Calculated properties

* Mg2TiO4 in P4122: r2SCAN m_e* (∥ ab) 11 mₑ, electron effective mass along c 2.7 mₑ
* tetragonal zinc tin arsenide in P-4m2: r2SCAN+rVV10 DOS-weighted average of E − E_VBM over occupied As 4s states -10.97 eV, As 4p electron count per atom (filled states) 4.0, DOS-weighted average of E − E_VBM over occupied As 4p states -2.91 eV
* orthorhombic NaMn2CrF8 in Cmmm: r2SCAN+U mean combined spin moment of each Mn atom and the polarization it induces 5 μB, mean combined spin moment of each Cr atom and the polarization it induces 3 μB
* monoclinic CsAuPSe2S in C2/m: r2SCAN+rVV10 enthalpy of formation -0.64 eV per atom